First-principles data

## Rb2SnBr2I2 (I4/mmm)
HSEsol results
calculated electronic band gap: 1.48 eV

## C5H5FIN (P21/m)
Hartree-Fock results
calculated electronic band gap: 9.40 eV

## AgBaCoH6 (F-43m)
HSE06 results
calculated electronic band gap: 4.22 eV

## ZrNb (Pmm2)
HISS results
calculated electronic band gap: 0.00 eV